Y3CuAl3Ge2 [P-62m], (10-10) surface, 18.1 Å film by PBEsol => mean distance to the nearest neighbour 2.693 Å, distance between the film's outermost nuclei 16.73 Å, shortest distance between two atoms 2.580 Å
(001) tetragonal PdCu2 surface [I4/mmm], film thickness 13.4 Å by r2SCAN => mean distance to the nearest neighbour 2.508 Å, distance between the film's outermost nuclei 11.85 Å, shortest distance between two atoms 2.451 Å
(010) orthorhombic YAlN2 surface [Pna21], film thickness 7.0 Å by HSE06 => mean distance to the nearest neighbour 1.922 Å, distance between the film's outermost nuclei 5.532 Å, shortest distance between two atoms 1.795 Å
LaIrAs2, (11-20) thin film, roughly 10 angstroms thick, using the ordered phase's crystallographic axes, outermost lanthanum atoms replaced by cerium by PBEsol => mean distance to the nearest neighbour 2.580 Å, height between the outermost atoms 8.398 Å, distance from a replaced site to the nearest atom of the rest of the film 2.896 Å